{"compound": "Nb2Te3", "space_group": "C2/m, no. 12", "method": "r²SCAN+rVV10", "magnetic moment per atom [Bohr magnetons per atom]": 0.00}
{"compound": "ordered BeSn0.5Si0.5As2", "space_group": "I-4, no. 82", "system": "Tl at the Be position (TlBe)", "method": "the study of a defect (r²SCAN, against HSE06's band edges)", "defect formation enthalpy at mid-gap EF under the growth conditions most favourable to the defect [eV]": 0.90, "defect formation energy at mid-gap on the lowest-energy site under the most favorable growth conditions [eV]": 0.90}
{"compound": "Ta4Ni3", "space_group": "P6/mmm, no. 191", "method": "r²SCAN", "modulus of elasticity in shear [GPa]": 128, "Young's modulus [GPa]": 324}
{"compound": "tetragonal WSi2", "space_group": "I4/mmm", "system": "(101) surface", "method": "r²SCAN", "electron work function [eV]": 5.12, "experimental value": "WSi2 (I4/mmm): work function 4.7 eV (300 K)"}